Simulation summary

At the PET-OMat-S (machine-learned potential) level, Sr2GaTaO6 [Fm-3m] (+3% biaxial strain in the (110) plane) shows a strain energy of 20.59 meV atom⁻¹ and a mean in-plane stress σ_∥ (positive = tensile) of 8.252 GPa.

According to PBEsol, ordered In0.5Ga0.25Al0.25Sb [R3m, no. 160] (+2% (0001) biaxial strain) has a strain energy of 7.315 meV atom⁻¹ and a mean in-plane stress σ_∥ (positive = tensile) of 1.794 GPa.

At the LDA level, SnSe2 [Ibam] (+1.5% uniaxial strain along [100]) shows a strain energy of 0.262 meV atom⁻¹ and a uniaxial stress σ (positive in tension) of 0.192 GPa.

According to PBEsol, TlGaSeTe [Fmmm, no. 69] (+1.6% uniaxial deformation along [100], cell otherwise fixed) has a strain energy of 1.597 meV atom⁻¹ and a uniaxial stress σ (positive in tension) of 1.241 GPa.